The band of the rock of SiH3 bonded to Si (2 modes per cell) at the reacting site after the step Si2H6(g) → Si2H5* + H* (at two bonded surface atoms (bare Si and bare Si)) on Si(110) with adsorbed H covering the rest of the surface (1.3 nm² cell) was studied in r2SCAN+rVV10 (remark: the product may have lower forms), where its harmonic wavenumber (intensity-weighted mean) equals 511 cm-1.

Within DFT (PBEsol), the band of the Si-O stretch of OH bonded to Si (mixed with the motion of the slab's own bonds; bend of OH bonded to Si; the higher in wavenumber of 2 such; 2 modes per cell) at the reacting site before the step O-H* + O-SiMe2(NMe2)* → (O)2SiMe2* + HNMe2 (earlier: SiMe2(NMe2)2 binds at O-H and loses NMe2 as HNMe2) on amorphous SiO2 slab bearing 4.1 OH per square nanometer of surface (1.5 nm² cell) (remark: such values missed their lab check in r2SCAN+rVV10; one small patch, and a learned potential made the glass) is found to have a harmonic wavenumber (intensity-weighted mean) of 984 cm-1.

An interstitial hydrogen atom in beta-trisilicon tetranitride (charge -1, Cs symmetry, local vibrational mode: the highest of 3) was studied in RPBE at r2SCAN's lattice, where its harmonic wavenumber equals 2026 cm-1.

Within r2SCAN+rVV10, the band of the antisymmetric Mo-O stretch of O bonded to Hf and Mo (mixed with the bend of OH bonded to two Hf; 3 modes per cell) at the reacting site after the step O-H* + MoO2Cl2 → O-MoO2Cl* + HCl on OH-covered monoclinic HfO2(-111) (2.3 terminal OH nm⁻², 2.3 bridging OH nm⁻²) (1.3 nm² cell) (remark: such values missed their lab check in r2SCAN+rVV10; the product may have lower forms) is found to have a harmonic wavenumber (intensity-weighted mean) of 815 cm-1 and a harmonic wavenumber with D in place of H of 728 cm-1.

Within RPBE at r2SCAN's lattice, Mg on Si's site next to interstitial O in 4H-SiC (P63mc) (4H polytype, charge -2, C1 symmetry, local vibrational mode: the highest of 2 found about its light atoms, mainly a stretch of C-O) is found to have a harmonic wavenumber of 1206 cm-1.

Within r2SCAN meta-GGA, a defect pair of an oxygen vacancy defect and carbon substituting for oxygen in α-aluminium oxide (R-3c) (charge 0, C1 symmetry, local vibrational mode: the highest of 2) (remark: its lab check passed, but had no case like this) is found to have a harmonic wavenumber of 1063 cm-1 and a harmonic wavenumber (¹³C in place of ¹²C at the defect's C) of 1029 cm-1.

Interstitial N in bixbyite In2O3 (Ia-3) (charge +1, C1 symmetry, local vibrational mode: the only one, mainly a stretch of O-N) was studied in PBEsol at r2SCAN's lattice (remark: its lab check passed, but had no case like this), where its harmonic wavenumber equals 1422 cm-1.